Calculated properties

At the hybrid DFT (HSE06) level, a Ge dangling bond (backed by two O and one Ge) with Sb in place of the Ge near the interface of GeO2 on Ge(001) (model 2) (1.2 Å into the amorphous GeO2 from interface 1) (remark: one site in one model; not checked against measurements) shows a passivation reaction energy (negative if exothermic) exchanging atoms with rhombohedral Sb and Ge (Fermi level at mid-gap of Ge) of -0.16 eV.